Calculated properties

Crystal; Symmetry; Functional; Bulk modulus [GPa]
Li4FeP2; Immm; GGA-PBEsol; 15
Mg2CdHgSe4; I-42m; GGA-PBEsol; 50
Sr2Cu2Cr2TeS5; Pm; GGA-PBEsol; 62
MgSnCl6; R-3; SevenNet-0 (machine-learned potential); 20